First-principles data

[r2SCAN+rVV10] Cs2NaInAt6 (Fm-3m): formation energy = -1.04 eV/atom